Relaxed structures from a DFT study of As on Al's site at the Al core of the 30° Shockley partial in AlAs (F-43m)

They can include metastable forms and reference structures, such as a clean host or a free molecule. Learned potentials proposed many of the starting structures, and made any amorphous part.

The defect in the dipole's cell (Al287As289, charge -2), relaxed in r2SCAN:
576
Lattice="21.4726 -19.6914 0.9582 20.3661 19.6914 -0.876 0 0 16.0645" pbc="T T T"
As 12.507 9.416 -0.372
Al 14.841 10.233 -0.255
Al 28.775 10.231 -0.32
As 17.213 6.138 -0.203
As 24.184 6.13 -0.167
Al 26.495 6.947 -0.224
Al 19.537 6.951 -0.167
As 19.513 9.41 -0.185
As 26.467 9.401 -0.233
Al 21.835 10.226 -0.179
As 14.865 12.702 -0.234
Al 17.201 13.51 -0.158
Al 24.158 13.507 -0.175
As 21.943 2.855 -0.08
Al 17.277 3.678 -0.137
Al 24.251 3.672 -0.099
As 21.839 12.685 -0.147
As 17.261 15.971 -0.075
As 24.186 15.963 -0.097
Al 15.211 0.397 0.016
Al 22.075 0.398 0.049
Al 19.595 16.803 -0.048
As 26.555 -0.446 0.099
Al 26.867 -2.883 0.248
Al 13.01 -2.923 0.256
As 29.332 -6.958 0.398
As 31.665 -3.595 0.402
Al 10.752 -6.313 0.455
Al 31.656 -6.076 0.493
As 10.778 -3.908 0.463
As 8.407 -7.021 0.593
Al 6.13 -2.886 0.725
Al 34.021 -2.819 0.82
As 6.185 -0.424 0.931
Al 3.938 0.43 0.977
As 41.228 -0.424 1.052
Al 38.945 0.414 1.105
As 34.186 -0.37 1.191
As 4.241 2.881 1.21
Al 6.618 3.649 1.298
As 6.66 6.124 1.385
Al 34.533 3.748 1.462
As 34.581 6.192 1.505
As 32.233 2.986 1.615
Al 9.005 6.92 1.553
Al 29.964 6.954 1.615
Al 11.342 10.263 1.616
As 11.442 2.801 1.657
As 13.704 6.134 1.708
As 29.947 9.407 1.652
As 9.606 -0.638 1.772
Al 13.758 3.666 1.78
Al 27.71 3.675 1.845
As 20.707 6.135 1.849
As 27.658 6.133 1.775
Al 16.032 6.953 1.79
Al 23.024 6.95 1.84
As 16.018 9.417 1.764
As 22.995 9.407 1.824
Al 18.347 10.229 1.82
Al 25.311 10.225 1.782
As 25.308 12.678 1.815
As 18.46 2.863 1.895
As 25.403 2.856 1.923
Al 20.773 3.677 1.916
As 18.361 12.69 1.85
Al 20.687 13.509 1.869
As 20.733 15.968 1.948
Al 23.054 16.805 1.93
As 30.025 -0.435 1.995
Al 11.804 0.37 2.006
Al 18.622 0.407 2.047
As 16.338 -0.423 2.059
As 23.194 -0.429 2.097
Al 25.48 0.4 2.095
As 18.754 -16.815 2.188
Al 21.071 -15.982 2.16
As 21.141 -13.522 2.238
As 21.064 -3.698 2.195
Al 16.442 -2.879 2.195
Al 23.377 -2.883 2.206
Al 16.524 -12.693 2.295
Al 23.467 -12.704 2.255
As 16.526 -10.24 2.328
As 23.487 -10.244 2.283
Al 18.839 -9.424 2.282
Al 25.817 -9.437 2.336
As 18.814 -6.969 2.271
As 25.802 -6.976 2.308
Al 14.187 -6.179 2.328
Al 21.128 -6.154 2.257
As 14.156 -3.726 2.271
As 28.078 -3.696 2.295
Al 30.399 -2.831 2.344
Al 32.178 0.641 2.303
Al 11.903 -9.493 2.436
Al 28.13 -6.152 2.381
Al 9.597 -3.026 2.417
As 30.495 -10.286 2.473
As 11.903 -7.061 2.459
As 32.832 -6.946 2.526
Al 7.255 -6.193 2.617
Al 35.175 -6.157 2.727
As 7.267 -3.748 2.689
As 35.23 -3.694 2.805
Al 37.587 -2.885 2.901
Al 7.559 0.333 2.893
As 2.785 -0.422 2.951
Al 0.519 0.423 3.004
As 37.806 -0.429 3.098
Al 35.505 0.373 3.183
As 7.838 2.788 3.291
As 35.665 2.853 3.419
Al 33.427 7.008 3.533
Al 10.204 3.574 3.613
As 10.185 6.069 3.587
As 31.102 6.249 3.644
As 12.512 9.42 3.647
Al 31.132 3.817 3.652
Al 12.509 6.939 3.695
Al 28.785 10.233 3.678
As 14.957 2.861 3.826
As 28.879 2.858 3.847
As 17.214 6.142 3.814
Al 19.537 6.953 3.85
Al 26.502 6.959 3.787
As 19.516 9.413 3.83
As 26.473 9.412 3.779
Al 14.846 10.235 3.763
Al 21.838 10.23 3.836
As 14.869 12.702 3.786
Al 24.165 13.513 3.836
As 21.937 2.86 3.942
Al 17.274 3.682 3.883
Al 24.245 3.68 3.92
As 24.189 6.138 3.85
As 21.846 12.688 3.866
Al 17.204 13.512 3.862
As 17.264 15.973 3.948
As 24.205 15.968 3.905
Al 15.149 0.404 4.036
Al 28.985 0.381 4.044
Al 19.6 16.806 3.973
As 12.876 -0.437 4.084
As 19.756 -0.416 4.087
As 26.68 -0.421 4.101
Al 22.053 0.403 4.087
As 22.221 -16.807 4.156
Al 17.601 -15.992 4.21
Al 24.559 -15.982 4.177
As 17.591 -3.691 4.22
As 24.567 -3.697 4.232
Al 19.895 -2.872 4.192
As 17.67 -13.529 4.286
As 24.629 -13.519 4.262
Al 19.986 -12.704 4.255
Al 26.973 -12.724 4.339
As 20.001 -10.244 4.286
Al 15.367 -9.419 4.346
Al 22.322 -9.426 4.289
As 15.342 -6.968 4.342
As 22.303 -6.968 4.272
Al 24.627 -6.154 4.302
Al 17.649 -6.146 4.279
Al 12.976 -2.894 4.26
Al 26.889 -2.87 4.273
As 26.998 -10.252 4.354
As 13.059 -10.24 4.448
As 29.342 -6.95 4.411
As 10.714 -3.782 4.446
As 31.698 -3.588 4.411
Al 29.333 -9.43 4.458
Al 10.732 -6.213 4.453
Al 31.67 -6.079 4.504
As 8.412 -7.012 4.597
Al 6.153 -2.871 4.73
Al 34.08 -2.855 4.823
As 6.247 -0.411 4.856
Al 3.987 0.424 4.937
Al 32.279 0.652 4.894
As 41.231 -0.42 5.092
Al 38.939 0.413 5.138
As 34.429 -0.444 5.232
As 4.261 2.879 5.209
Al 6.64 3.636 5.292
Al 34.571 3.76 5.448
As 6.67 6.118 5.386
As 34.598 6.205 5.512
As 32.285 2.997 5.625
Al 9.01 6.923 5.564
Al 11.345 10.267 5.633
As 9.463 -0.556 5.739
As 11.436 2.809 5.685
As 13.704 6.138 5.729
Al 29.948 7.03 5.669
As 29.937 9.471 5.689
Al 13.746 3.669 5.803
Al 27.713 3.692 5.838
As 27.66 6.153 5.791
Al 16.032 6.955 5.808
As 16.022 9.418 5.783
As 22.997 9.412 5.841
Al 18.351 10.231 5.836
Al 25.314 10.23 5.799
As 25.309 12.683 5.83
As 18.453 2.867 5.916
As 25.412 2.863 5.932
Al 20.768 3.681 5.936
As 20.707 6.139 5.867
Al 23.025 6.955 5.857
As 18.372 12.691 5.866
Al 20.699 13.513 5.884
Al 23.087 16.81 5.94
As 30.293 -0.351 6.039
As 20.758 15.972 5.96
As 16.278 -0.409 6.088
As 23.243 -0.418 6.099
Al 11.637 0.356 6.057
Al 18.577 0.41 6.07
Al 25.546 0.405 6.094
As 18.754 -16.814 6.198
Al 21.074 -15.983 6.173
As 21.075 -3.688 6.21
Al 16.411 -2.865 6.215
Al 23.39 -2.873 6.222
As 21.146 -13.521 6.254
Al 16.537 -12.679 6.307
Al 23.473 -12.701 6.271
As 16.535 -10.228 6.341
As 23.496 -10.238 6.298
Al 18.847 -9.414 6.298
Al 25.827 -9.423 6.348
As 18.821 -6.959 6.285
As 25.822 -6.958 6.322
Al 14.168 -6.142 6.348
Al 21.136 -6.145 6.273
As 14.115 -3.689 6.293
As 28.124 -3.664 6.308
Al 28.152 -6.13 6.395
Al 9.546 -2.858 6.434
Al 30.452 -2.788 6.351
As 30.497 -10.282 6.488
Al 11.886 -9.412 6.461
As 11.863 -6.963 6.484
As 32.834 -6.941 6.547
Al 7.255 -6.183 6.624
As 7.267 -3.744 6.697
Al 35.181 -6.162 6.752
As 35.237 -3.7 6.843
Al 37.59 -2.88 6.925
Al 7.553 0.371 6.868
As 2.884 -0.418 6.958
Al 0.602 0.42 7.008
As 37.802 -0.421 7.144
Al 35.517 0.444 7.239
As 7.814 2.821 7.317
As 35.683 2.901 7.435
Al 33.43 7.017 7.53
Al 10.184 3.589 7.623
Al 31.115 3.779 7.62
As 10.181 6.082 7.606
As 31.114 6.224 7.648
Al 12.507 6.943 7.714
As 12.511 9.426 7.667
Al 28.776 10.273 7.71
As 14.944 2.862 7.847
As 17.21 6.142 7.833
Al 26.501 6.963 7.807
As 19.517 9.416 7.849
As 26.474 9.42 7.799
Al 14.848 10.233 7.783
As 14.876 12.699 7.807
As 28.86 2.892 7.856
Al 17.263 3.68 7.904
Al 24.256 3.684 7.933
As 24.189 6.141 7.866
Al 19.534 6.956 7.867
Al 21.84 10.235 7.854
As 21.852 12.695 7.886
Al 17.212 13.51 7.876
Al 24.173 13.52 7.856
As 24.219 15.978 7.932
Al 29.083 0.447 8.024
As 21.946 2.862 7.954
As 17.281 15.969 7.958
Al 19.619 16.803 7.983
As 12.777 -0.419 8.136
As 19.766 -0.413 8.081
As 26.77 -0.402 8.094
Al 15.075 0.405 8.076
Al 22.069 0.405 8.082
As 22.244 -16.807 8.16
Al 17.626 -15.977 8.225
Al 24.58 -15.986 8.18
As 17.587 -3.687 8.224
As 24.592 -3.683 8.244
Al 19.893 -2.868 8.201
As 17.683 -13.516 8.299
As 24.64 -13.521 8.274
Al 19.999 -12.696 8.27
Al 26.98 -12.719 8.34
As 20.012 -10.236 8.3
Al 22.333 -9.418 8.303
As 15.339 -6.96 8.346
As 22.317 -6.959 8.285
Al 17.648 -6.141 8.288
Al 24.641 -6.142 8.316
Al 12.931 -2.867 8.297
Al 26.918 -2.855 8.286
As 13.055 -10.227 8.443
As 27.002 -10.246 8.364
Al 15.367 -9.411 8.354
As 29.344 -6.943 8.429
As 31.691 -3.582 8.437
Al 29.336 -9.424 8.473
Al 10.691 -6.108 8.496
Al 31.671 -6.072 8.525
As 10.631 -3.65 8.505
As 8.399 -6.976 8.625
Al 6.179 -2.882 8.749
Al 34.059 -2.838 8.84
As 6.368 -0.423 8.888
Al 4.076 0.415 8.972
As 41.304 -0.428 9.082
Al 39.03 0.418 9.117
As 34.297 -0.389 9.194
As 4.262 2.878 9.229
Al 6.62 3.679 9.302
As 6.664 6.149 9.401
Al 34.579 3.782 9.466
As 34.602 6.221 9.515
As 32.26 3.073 9.617
Al 9.009 6.934 9.583
As 11.403 2.794 9.7
As 13.696 6.126 9.748
Al 29.952 7.021 9.67
As 29.939 9.464 9.697
Al 11.344 10.278 9.653
Al 13.726 3.653 9.822
As 27.664 6.148 9.809
Al 16.025 6.949 9.827
As 16.019 9.415 9.803
Al 25.313 10.234 9.817
As 18.452 2.864 9.928
As 25.421 2.862 9.945
Al 20.767 3.679 9.946
Al 27.724 3.687 9.887
As 20.706 6.138 9.881
Al 23.023 6.955 9.872
As 22.997 9.412 9.858
Al 18.348 10.231 9.855
As 18.369 12.694 9.887
As 25.311 12.687 9.853
Al 20.696 13.516 9.903
As 20.755 15.976 9.985
Al 23.085 16.814 9.962
As 16.29 -0.415 10.081
As 23.26 -0.417 10.089
As 30.183 -0.36 10.1
Al 18.586 0.407 10.065
Al 25.569 0.404 10.08
As 18.791 -16.81 10.201
Al 21.103 -15.98 10.181
As 21.08 -3.687 10.214
Al 16.409 -2.87 10.222
Al 23.396 -2.872 10.23
Al 11.589 0.351 10.167
Al 32.373 0.74 10.221
As 21.159 -13.519 10.267
Al 16.546 -12.674 10.318
Al 23.483 -12.699 10.283
As 16.539 -10.224 10.348
As 23.501 -10.236 10.314
Al 18.852 -9.412 10.309
As 18.825 -6.958 10.292
As 25.823 -6.958 10.339
Al 21.14 -6.143 10.283
As 14.112 -3.698 10.297
As 28.119 -3.661 10.334
Al 25.831 -9.423 10.363
Al 14.169 -6.148 10.358
Al 28.152 -6.126 10.416
Al 30.448 -2.794 10.391
As 30.498 -10.272 10.506
Al 11.887 -9.416 10.459
As 11.862 -6.967 10.474
As 32.832 -6.926 10.571
Al 9.561 -2.849 10.626
Al 7.256 -6.174 10.662
As 7.272 -3.734 10.742
Al 35.18 -6.152 10.762
As 35.239 -3.686 10.846
Al 37.603 -2.883 10.928
As 2.888 -0.412 10.972
Al 0.593 0.418 11.035
Al 7.495 0.403 10.958
As 37.895 -0.433 11.094
Al 35.629 0.417 11.136
As 9.648 -0.529 11.273
As 7.772 2.856 11.326
As 35.727 2.877 11.409
Al 33.439 7.009 11.54
Al 10.155 3.577 11.637
Al 31.114 3.839 11.64
As 10.174 6.075 11.624
As 31.108 6.264 11.675
Al 12.5 6.936 11.73
As 12.509 9.42 11.681
Al 28.78 10.24 11.731
As 17.21 6.137 11.848
Al 26.498 6.959 11.821
As 26.47 9.413 11.814
Al 14.842 10.237 11.799
As 14.866 12.707 11.823
As 14.949 2.846 11.861
As 28.883 2.855 11.889
Al 17.265 3.677 11.918
Al 24.249 3.677 11.943
As 24.188 6.135 11.878
Al 19.534 6.951 11.883
As 19.514 9.411 11.864
Al 21.837 10.23 11.87
As 21.846 12.689 11.903
Al 17.203 13.515 11.896
Al 24.165 13.514 11.875
As 21.941 2.858 11.962
As 17.262 15.978 11.984
As 24.205 15.973 11.956
Al 19.601 16.809 12.003
As 19.778 -0.417 12.076
As 26.701 -0.413 12.117
Al 15.163 0.391 12.105
Al 22.075 0.4 12.074
As 22.236 -16.809 12.188
Al 17.654 -15.975 12.221
Al 24.573 -15.989 12.202
As 17.595 -3.694 12.227
Al 19.899 -2.872 12.208
As 12.893 -0.444 12.17
Al 29.018 0.372 12.172
As 17.689 -13.515 12.309
As 24.638 -13.524 12.291
Al 20.003 -12.696 12.282
As 20.009 -10.237 12.313
Al 22.33 -9.422 12.318
As 22.308 -6.964 12.299
Al 24.632 -6.152 12.332
Al 17.653 -6.148 12.297
As 24.576 -3.694 12.258
Al 12.974 -2.894 12.329
Al 26.898 -2.863 12.314
Al 26.975 -12.713 12.362
As 13.063 -10.241 12.441
As 27 -10.243 12.384
Al 15.372 -9.421 12.364
As 15.346 -6.972 12.35
As 29.343 -6.939 12.449
Al 29.335 -9.419 12.491
Al 10.73 -6.213 12.536
Al 31.666 -6.047 12.548
As 31.67 -3.545 12.488
As 8.408 -7.008 12.646
As 10.707 -3.785 12.572
As 32.449 0.64 12.731
Al 6.157 -2.877 12.775
Al 34.057 -2.84 12.846
As 6.281 -0.414 12.944
Al 4.011 0.421 13.021
As 41.241 -0.417 13.107
As 34.592 -0.405 13.167
Al 38.943 0.418 13.167
As 4.245 2.881 13.258
Al 6.604 3.682 13.328
Al 34.643 3.755 13.44
As 6.657 6.149 13.427
As 32.355 2.969 13.547
As 34.604 6.196 13.525
Al 9.005 6.931 13.598
As 11.387 2.76 13.709
Al 29.947 6.99 13.715
As 29.941 9.433 13.725
Al 11.342 10.273 13.664
Al 13.722 3.628 13.832
As 13.688 6.107 13.76
As 27.65 6.141 13.823
Al 16.019 6.939 13.84
As 16.013 9.406 13.814
Al 25.308 10.219 13.834
As 18.464 2.862 13.941
Al 27.702 3.682 13.88
As 20.708 6.135 13.896
Al 23.024 6.948 13.887
As 22.992 9.404 13.874
Al 18.343 10.224 13.869
As 18.363 12.686 13.899
As 25.3 12.67 13.869
Al 20.689 13.509 13.917
As 25.4 2.853 13.957
Al 20.776 3.677 13.961
As 20.739 15.969 13.997
Al 23.062 16.808 13.979
As 16.369 -0.429 14.098
As 23.213 -0.428 14.106
Al 11.602 0.313 14.141
Al 18.643 0.407 14.083
Al 25.508 0.393 14.097
As 18.756 -16.811 14.234
Al 21.079 -15.987 14.206
As 21.067 -3.696 14.231
Al 16.446 -2.884 14.239
Al 23.381 -2.882 14.245
As 30.132 -0.35 14.23
As 21.145 -13.526 14.286
Al 16.545 -12.685 14.332
Al 23.471 -12.709 14.301
As 23.487 -10.249 14.33
Al 18.846 -9.419 14.325
As 18.817 -6.965 14.309
Al 21.131 -6.151 14.299
As 14.16 -3.733 14.312
As 28.086 -3.7 14.348
As 16.533 -10.235 14.364
Al 25.817 -9.44 14.383
As 25.8 -6.981 14.357
Al 14.192 -6.183 14.375
Al 28.125 -6.151 14.433
Al 30.371 -2.732 14.429
As 30.495 -10.276 14.522
Al 11.904 -9.491 14.479
As 11.908 -7.063 14.491
As 32.828 -6.934 14.579
Al 9.563 -3.029 14.634
Al 7.247 -6.21 14.672
Al 35.168 -6.141 14.78
As 7.241 -3.769 14.757
As 35.213 -3.669 14.876
Al 37.572 -2.874 14.956
As 2.828 -0.418 14.997
Al 0.551 0.421 15.048
Al 7.353 0.405 15.023
As 37.749 -0.41 15.165
As 9.539 -0.63 15.252
Al 35.458 0.469 15.324
As 7.777 2.839 15.345
As 35.666 2.916 15.481
Al 31.102 3.596 15.647
As 10.173 6.068 15.637
Al 33.422 6.947 15.562
Al 10.171 3.572 15.655
As 31.122 6.086 15.651
Al 12.502 6.932 15.741
As 14.962 2.849 15.87
As 28.805 2.825 15.89
As 12.962 -0.466 16.099
As 19.782 -0.422 16.117
Al 28.83 0.351 16.062
As 22.223 -16.809 16.208
Al 24.56 -15.984 16.227
Al 19.903 -2.878 16.233
Al 17.619 -15.981 16.264
As 17.671 -13.521 16.335
As 24.629 -13.522 16.311
Al 19.988 -12.703 16.302
As 19.997 -10.244 16.333
Al 22.319 -9.431 16.335
As 22.293 -6.975 16.318
Al 17.653 -6.16 16.322
Al 24.616 -6.166 16.349
As 17.603 -3.704 16.258
As 24.548 -3.713 16.278
Al 26.97 -12.724 16.391
As 26.994 -10.255 16.405
Al 15.363 -9.447 16.387
As 15.348 -6.994 16.38
As 13.058 -10.296 16.473
Al 29.328 -9.433 16.509
